First-principles data

Crystal & Symmetry & Functional & Remark & Excess enthalpy over a mechanical mixture of Cm In$_2$Ga$_3$As$_4$Sb and Cm In$_2$Al$_3$As$_4$Sb [meV atom⁻¹] \\
\hline
In$_2$AlGa$_2$As$_4$Sb & Cm & r2SCAN+D3(BJ) & doubtful: it includes the strain energy of another functional's geometry & 0.145 \\